Simulation summary

| compound | system | theory | WBI(Ga–O_leaving) | IAO charge on the central Ga atom [e] | q_IAO(leaving O) [e] |
|---|---|---|---|---|---|
| second intermediate formed when HF with H3O⁺ cleaves the Ga-O bond of Ga(OH)F(H2O)-OGa(OH)2(H2O) (cluster model of Ga2O3) in water | 3 further explicit waters, etchant at 1 mol/L, its parts already together, a path on which the metal first binds the new group; at this point: with the bond whole and a new group other than water on the metal | ωB97M-V/SMD//B3LYP-D4 | 0.21 | 1.40 | -0.64 |